Calculated properties

- AgCuZnSiTe4 (I-4, no. 82), (110) surface: RPBE energy of hydrogen adsorption with the revised Perdew–Burke–Ernzerhof (RPBE) functional 0.48 eV
- bismuth triselenide (Bi2Se3) (Pnma, no. 62), (100) surface: band alignment (HSE06, as a correction to r2SCAN+rVV10) energy difference EC − E(H⁺/H₂) at pH 7 (HSE06, vacuum scale) -0.07 eV, HSE06 driving force for water oxidation at pH 7 0.27 eV, lower of the HER and OER driving forces at pH 7 for the most stable facet (HSE06) -0.07 eV
- NaGa4 (I4/mmm, no. 139): r2SCAN+rVV10 net magnetization 0.00 μ_B/atom
- AgCd2InS4 (Pmn21): DFT-HSE06 calculated band-gap energy 1.87 eV
- Ta3GeC2 (P63/mmc, no. 194), (0001) surface: DFT-r2SCAN surface energy γ 1.86 J/m^2
- Ti2V2Ru (I4/mmm, no. 139): DFT-r2SCAN enthalpy of formation -0.36 eV/atom
- CaV3O8 (P21/m): r2SCAN+U maximum on-site magnetic moment 0.64 μB, μ0M 0.00 T, FM stabilisation energy against the most favourable competing order -20 meV per magnetic atom
- HoRh3B2 (P6/mmm, no. 191), (11-21) surface: DFT-r2SCAN r²SCAN adsorption energy of H -0.89 eV, r²SCAN adsorption energy of S -2.276 eV, r2SCAN adsorption energy of H relative to that of S 1.39 eV